Calculated properties

Formula	Symmetry	System	Functional	Cubic forces at classical thermal displacements percent of harmonic	Four phonon percent of heat carrying phonons scattering	Tunnelling percent of conductivity
MgCd2O3	Cc	at 300 K	r2SCAN	22	11	2
orthorhombic Sc2TeSe2	Immm	600 K	r2SCAN+rVV10	26	22	7
tetragonal MgFe3Cr8O16	P-4m2	300 K	r2SCAN+U	15	7	3
orthorhombic K2SnO3	Pnma	300 K	r2SCAN	18	19	27